Simulation summary

When Ga₂AlBi₃ (space group No. 25) is calculated with DFT (LDA) (remark: doubtful: it includes the strain energy of another functional's geometry), the heat of formation is 0.07 eV atom⁻¹.